Computed values

compound; symmetry; functional; electron band mass [m_e]
C20H16F8I4O4; P-1; r2SCAN+rVV10; 4.70
CaSO3; P21/m; r2SCAN; 1.10
C13H8CuN4O6; P-1; r2SCAN+rVV10; 25.00
Tl3Mg2ZnF9; P-3m1; r2SCAN; 0.48
K3Al2As3; P21/m; r2SCAN+rVV10; 0.38
BiNi2SnO6; R3; r2SCAN+U; 0.69
ZrAl2B28; P1; r2SCAN; 0.98
TlAgI2; I4/mcm; r2SCAN+rVV10; 0.45